DFT results

- rhombohedral KNbO3 [R3m]: BLYP calculated Eg 2.29 eV
- WRuO5 [I4mm, tetragonal]: r²SCAN (remark: doubtful; without LO-TO splitting) highest Γ-point phonon frequency 986 1/cm
- SrCO3 [Imm2]: AM05 electron band mass 0.61 m_e
- Sc2P [P4/nmm, tetragonal], cell parameters taken from Sc2As: r²SCAN calculated Eg 0.00 eV